crystal & symmetry & method & remark & E_mix (ref. CaAl2B2O7 and CaGa2B2O7, both R-3c) [meV per atom] \\
\hline
Ca2AlGa3B4O14 & R3 & SCAN & doubtful: it includes the strain energy of another functional's geometry & -0.133 \\